Computed values

Formula, Symmetry, System, Functional, Remark, Result
adsorbate-free InP(110), -, "etch step Br2(g) → Br (on 1 In) + Br (on 1 P) (Br2 breaking its Br-Br bond), 1.47 nm² cell", transition-state theory on HSE06-D3(BJ)//r2SCAN+rVV10, not checked against measurements; the saddle may be that of another motion, log10 of the rate constant (s⁻¹) from the adsorbed state at 25 °C 10.6; log10 of the rate constant (s⁻¹) from the adsorbed state at 250 °C 11.3; log10 of the rate constant (s⁻¹) from the adsorbed state at 600 °C 11.7
the reaction SiCl3I* → SiCl2I* + Cl* on Si-terminated Mo5Si3(110), -, -, RPBE//rev-vdW-DF2, not checked against measurements, "reaction energy E_rxn, non-interacting separate adsorbates -0.70 eV"
osmium monosilicide (OsSi), #221, "free-standing [111] nanowire (d = 0.56 nm), 10 atoms per repeat, as Os5Si5", DFT-r2SCAN, "partly reconstructed from the ideal cut; magnetic here, unlike the bulk, perhaps spuriously; its moments gain little, and may vanish with more k-points", DOS at EF 0.295 states/(eV atom)
hexagonal La2O3, P-3m1, "C on La's site, net spin 1 μB at charge -2 and 2 μB at charge -3, in a metastable form at charge -2", DD-r2SCAN, "one charge is never the lowest (negative U); the same atoms are lower as another defect; other motions may carry the capture; the carrier changes its orbital on the way; one vibration describes it poorly; such barriers missed their lab check, and real ones can be far lower", Marcus barrier for conduction-band electron capture by the -2 charge state 0.13 eV